[RPBE//rev-vdW-DF2] reaction AlH3(N(CH3)3)* → AlH2(N(CH3)3)* + H* on Al-terminated RuAl(100) precovered with 1.9 chd per nm², 1.61 nm² cell, chd: 1,3-cyclohexadiene: forward activation barrier from the adsorbed reactant = 0.77 eV, saddle-point energy with respect to the gaseous reactant = -0.39 eV
[rev-vdW-DF2] CH3 loss from SiH(CH3)3* to give SiH(CH3)2* and CH3* on Mo(110) with a pre-existing adlayer of 7.1 CH3 per nm², 1.12 nm² of surface per periodic cell (remark: this method missed its lab check on clean surfaces' barriers; the layer rearranges into a higher form than its reference, and a lower one may exist; only an estimate, as no saddle converged): forward activation barrier from the adsorbed reactant = 2.17 eV, saddle-point energy with respect to the gaseous reactant = 1.82 eV, coverage-induced shift of the transition-state energy from its clean-surface value, both relative to the gas phase = 1.57 eV
[RPBE//rev-vdW-DF2] MoF6(a) → MoF5(a) + F(a) on Si-terminated t-MoSi2(112) predosed to a coverage of 4.8 I atoms/nm², 1.24 nm² of surface per periodic cell (remark: the surface itself rearranges; the layer rearranges into a higher form than its reference, and a lower one may exist; a ligand has nearly left the adsorbed molecule; the reactant is unbound in this method, so this means little): forward activation barrier from the adsorbed reactant = 0.03 eV
[rev-vdW-DF2] the reaction SiHCl3* → SiCl3* + H* on Si-terminated C54-TiSi2(111) precovered with 13.2 F per nm², 1.36 nm² cell (remark: this method missed its lab check on clean surfaces' barriers; the surface itself rearranges; the layer rearranges into a lower form than its reference; the barrier may be too high, as the path starts above the reactants' lowest state; counts from the reactant's rearranged layer; the top may be too high, as its layer is in a higher form than the reactant's; the search may have missed a lower arrangement of the layer; may include a further rebuilding of the surface; the layer is metastable): forward activation barrier from the adsorbed reactant = 2.20 eV
[rev-vdW-DF2] reaction Rh(EtCp)(chd)* → Rh(EtCp)* + chd* on Rh(211), chd: 1,3-cyclohexadiene (remark: this method missed its lab check; an adsorbate's ring lies on the surface, and has nearly left its metal; DFT didn't follow the whole path): forward activation barrier from the adsorbed reactant = 0.13 eV
[r2SCAN+rVV10//rev-vdW-DF2] the reaction RuCl2(CO)3* → RuCl(CO)3* + Cl* on Ru(0001) precovered with 3.9 Cl per nm², 1.02 nm² cell (remark: the same calculation in rev-vdW-DF2 missed its lab check on clean surfaces' barriers; the layer rearranges into a higher form than its reference, and a lower one may exist): forward activation barrier from the adsorbed reactant = 0.23 eV
[optB88-vdW//rev-vdW-DF2] reaction Ni(CH2CHCH2)(Cp)* → Ni(cyclo[CCHCHCHCH])(CH2CHCH2)* + H* on Si-terminated NiSi2(111) precovered with 15.6 Ni per nm², 1.15 nm² of surface per periodic cell (remark: the same calculation in rev-vdW-DF2 missed its lab check on clean surfaces' barriers): forward activation barrier from the adsorbed reactant = 1.03 eV, saddle-point energy with respect to the gaseous reactant = -1.27 eV
[rev-vdW-DF2] the reaction Ni(dmap)2* → Ni(CH3N(CH3)CH2C(CH3)O)(dmap)* + H* on Al/Ni-terminated NiAl(110) precovered with 1.2 dmap per nm², 1.64 nm² cell, dmap: 1-dimethylamino-2-propoxide (remark: this method missed its lab check on clean surfaces' barriers; the layer has a lower arrangement that the search missed; the search may have missed a lower arrangement of the layer): forward activation barrier from the adsorbed reactant = 1.43 eV
[optB88-vdW//rev-vdW-DF2] reaction SiHCl3* → SiHCl2* + Cl* on Si-terminated CoSi2(111) precovered with 0.7 iPr-dad per nm², 1.49 nm² cell, iPr-dad: 1,4-diisopropyl-1,4-diazabutadiene (remark: the same calculation in rev-vdW-DF2 missed its lab check on clean surfaces' barriers): forward activation barrier from the adsorbed reactant = 0.76 eV, reverse barrier referenced to the products adsorbed separately = 1.62 eV, saddle-point energy with respect to the gaseous reactant = 0.12 eV
[rev-vdW-DF2] dissociation of adsorbed Ir(hfac)(CO)2 into adsorbed Ir(CF3C(O)CC(CF3)O)(CO)2 and adsorbed H on Ir(211) carrying 2.2 preadsorbed Si atoms per nm², 1.82 nm² cell, hfac: hexafluoroacetylacetonate (remark: this method missed its lab check on clean surfaces' barriers): forward activation barrier from the adsorbed reactant = 0.73 eV, saddle-point energy with respect to the gaseous reactant = -2.69 eV
[rev-vdW-DF2] the reaction SiH2SiH2* → 2 SiH2* on Si/Ti-terminated Ti5Si3(0001) (remark: this method missed its lab check; the program warned about an electronic state): forward activation barrier from the adsorbed reactant = 0.77 eV
[r2SCAN+rVV10//rev-vdW-DF2] the reaction Hf(N(CH3)2)2Cp(NH)* → Hf(N(CH3)2)2CpN* + H* on Hf/N-terminated HfN(100) (remark: the same calculation in rev-vdW-DF2 missed its lab check): forward activation barrier from the adsorbed reactant = 2.23 eV
[RPBE//rev-vdW-DF2] elementary step AlH3Cl* → AlH2Cl* + H* on the Al/Cu-terminated θ-CuAl2(101) surface: forward activation barrier from the adsorbed reactant = 0.29 eV
[RPBE//rev-vdW-DF2] *SiHF → *SiF + *H over Pt(111) (remark: the saddle is mainly another motion than the bond's breaking): forward activation barrier from the adsorbed reactant = 0.08 eV
[optB88-vdW//rev-vdW-DF2] the reaction SiH3SiHSiH3* → SiH3SiH* + SiH3* on Ni/Si-terminated NiSi(010) (axes b < a < c) (remark: the same calculation in rev-vdW-DF2 missed its lab check; the surface itself rearranges; an adsorbate has partly split): forward activation barrier from the adsorbed reactant = 0.19 eV
[r2SCAN+rVV10//rev-vdW-DF2] reaction Sc(Me-amd)Cp2* → ScCp2* + Me-amd* on Al/Sc-terminated Al3Sc(111) precovered with 10.3 Sc per nm², 2.03 nm² cell, Me-amd: N,N'-dimethylacetamidinate (remark: the same calculation in rev-vdW-DF2 missed its lab check on clean surfaces' barriers; may include the slab's own magnetism; the program warned about an electronic state; an adsorbate's ring lies on the surface, and has nearly left its metal; an adsorbed state may be short-lived; it may split as it lands; the barrier may be far too high, as the path may not begin at the reactant's lowest pose): forward activation barrier from the adsorbed reactant = 0.97 eV